initially bare W(110), after adsorbing 4.7 H per nm², removal of one surface atom as W(g), 0.85 nm² cell by r²SCAN+rVV10 (remark: not checked against measurements; an upper bound) => lowest-energy removal cost among the sites examined, any ligands taken off the surface 9.99 eV